DFT results

Within r2SCAN+D3(BJ)-ATM, C8H8OS2 in P-1 (+1.5% biaxial strain parallel to (001), zero out-of-plane strain) is found to have a directional harmonic mean hole mass ⟨1/m_h*⟩⁻¹ of 4.755 m_e, an E(ε) − E(0) of 0.311 meV per atom and an average in-plane stress (tensile positive) of 0.337 GPa.

Within HSE06+D3(BJ), C4H6N4O3S2 in P-1 (-0.5% equibiaxial strain in (100)) (remark: doubtful) is found to have a directional harmonic mean hole mass ⟨1/m_h*⟩⁻¹ of 6.806 m_e.

Se in C2/c was studied in rev-vdW-DF2, where its directional harmonic mean hole mass ⟨1/m_h*⟩⁻¹ equals 0.926 m_e. Experimentally, Se (trigonal, P3121) has a hole mass of 1.4 m_e (density-of-states).

C6N6Se3 in P21 (at 2 GPa) was studied in MS0, where its directional harmonic mean hole mass ⟨1/m_h*⟩⁻¹ equals 1.379 m_e.

Within rVV10, Ne in Im-3m (at 2 GPa) (remark: doubtful) is found to have a directional harmonic mean hole mass ⟨1/m_h*⟩⁻¹ of 3.975 m_e.

Li7TaO6 in R3 (+3% shear, axes [11-20] and [1-100]) was studied in DFT (PBEsol), where its directional harmonic mean hole mass ⟨1/m_h*⟩⁻¹ equals 1.152 m_e, its E(ε) − E(0) equals 1.294 meV per atom and its σ_shear equals 1.516 GPa.

Within DFT (PBEsol), MgAgAlSe3 in Cm is found to have a directional harmonic mean hole mass ⟨1/m_h*⟩⁻¹ of 0.857 m_e.

Within GLLB-SC, wurtzite ZnSe (uniaxial strain ∥ [1-100]: -0.75%) is found to have a directional harmonic mean hole mass ⟨1/m_h*⟩⁻¹ of 0.340 m_e. Measurements on unstrained ZnSe (F-43m) find a hole mass of 0.6 m_e (density-of-states).

Pb2Sn2MgCdS6 in C2 was studied in optB88-vdW, where its directional harmonic mean hole mass ⟨1/m_h*⟩⁻¹ equals 0.281 m_e.

Y3Sc3In2N8 in P2/m was studied in DFT (PBEsol), where its directional harmonic mean hole mass ⟨1/m_h*⟩⁻¹ equals 0.400 m_e.

AuAlSiSe4 in I-4 was studied in TASK, where its directional harmonic mean hole mass ⟨1/m_h*⟩⁻¹ equals 1.044 m_e.

Within WC, KSnP in P63mc is found to have a directional harmonic mean hole mass ⟨1/m_h*⟩⁻¹ of 0.399 m_e.

Within DFT (PBEsol), Zn5S2SeTe2 in Cm (remark: doubtful) is found to have a directional harmonic mean hole mass ⟨1/m_h*⟩⁻¹ of 0.405 m_e.

Within DFT-LDA, C51H33Cl3O4S4 in P1 is found to have a directional harmonic mean hole mass ⟨1/m_h*⟩⁻¹ of 4.375 m_e.

Within r2SCAN meta-GGA, BaBi2HfO6 in R3 (remark: doubtful) is found to have a directional harmonic mean hole mass ⟨1/m_h*⟩⁻¹ of 2.088 m_e.

Ge2ZnO3 in P21/m (using the Sn2ZnO3 cell parameters) was studied in HLE16, where its directional harmonic mean hole mass ⟨1/m_h*⟩⁻¹ equals 3.702 m_e.